Calculated properties

Task: estimate the r²SCAN+U result for the orthorhombic SmVO3(001) surface (outermost layer 2 O, subsurface O) (remark: 4f moments left out).
Answer: magnetization integrated within the sphere around each topmost V atom 1.39 μ_B

Task: estimate the r2SCAN result for the CaCr(PO4)2(100) surface (C2/m) (outermost layer O, subsurface O).
Answer: magnetization integrated within the sphere around each topmost Cr atom 2.23 μ_B

Task: estimate the r2SCAN result for the Cu5O2(AsO4)2(110) surface (P-1) (outermost layer CuO, subsurface O).
Answer: magnetization integrated within the sphere around each topmost Cu atom 0.61 μ_B

Q: What does r2SCAN give for the (011) surface of CrN (Immm) (ending in half a plane of Cr over N)?
A: The magnetization integrated within the sphere around each topmost Cr atom is 1.94 μ_B.

Task: estimate the r2SCAN result for the (110) surface of V4SiSb2 (I4/mcm) (ending in half a plane of Sb over 2 V).
Answer: magnetization integrated within the sphere around each topmost V atom 1.43 μ_B

Q: What does r2SCAN give for the CoIr4(110) surface (I4/m) (outermost layer a half layer of Co, subsurface Ir)?
A: The magnetization integrated within the sphere around each topmost Co atom is 2.20 μ_B.

Q: What does r²SCAN+U give for the CaMnP2O7(110) surface (P-1) (outermost layer 2 O, subsurface Mn)?
A: The magnetization integrated within the sphere around each topmost Mn atom is 4.16 μ_B.

Task: estimate the r²SCAN+U result for the (10-1) surface of Fe2(SeO4)3 (P21/c) (ending in 3 O over O, Se and O).
Answer: magnetization integrated within the sphere around each topmost Fe atom 3.88 μ_B

Task: estimate the r2SCAN result for the Gd2Ti2O7(010) surface (C2/m) (outermost layer Gd, subsurface 2 O).
Answer: magnetization integrated within the sphere around each topmost Gd atom 6.79 μ_B

Task: estimate the r²SCAN+U result for the CuNiCr2O8(100) surface (C2/m) (outermost layer O, subsurface O and Cr).
Answer: magnetization integrated within the sphere around each topmost Ni atom 1.66 μ_B and magnetization integrated within the sphere around each topmost Cu atom 0.65 μ_B

Q: What does r2SCAN give for the TiCrP(10-10) surface (P-62m) (outermost layer Ti, subsurface P)?
A: The magnetization integrated within the sphere around each topmost Cr atom is 2.65 μ_B.

Task: estimate the r2SCAN result for the Sr2Cu2CoO2Se2(001) surface (I4/mmm) (outermost layer a half layer of Cu, subsurface Se).
Answer: magnetization integrated within the sphere around each topmost Co atom 2.38 μ_B